DFT results

Si dangling bond (backed by two Si and one O) with added S near the interface of SiO2 on Si0.75Ge0.25(001) strained to Si, Si0.75Ge0.25 side of interface 2, d = 0.8 Å
functional: HSE06
remark: one site in one model; the site was built around H, so may be tight; a lower structure may be missing; the passivant also bonds to other atoms; not checked against measurements
passivation reaction energy (negative if exothermic) exchanging atoms with orthorhombic S8 (Fermi level at mid-gap of Si0.75Ge0.25): -0.25 eV
passivation reaction energy (negative if exothermic) from H2S, releasing H2 (Fermi level at mid-gap of Si0.75Ge0.25): 0.18 eV

a regular Si-Si bond with added S near the interface of Si4O5N2 on Si(001), 0.1 Å into the amorphous Si4O5N2 from interface 2
functional: HSE06
remark: one site in one model; a lower state of another sort isn't counted; the passivant doesn't stay bonded at the defect; includes a wider rearrangement of the stack; not checked against measurements
passivation reaction energy (negative if exothermic) exchanging atoms with orthorhombic S8 (Fermi level at mid-gap of Si): -0.67 eV
passivation reaction energy (negative if exothermic) from H2S, releasing H2 (Fermi level at mid-gap of Si): -0.25 eV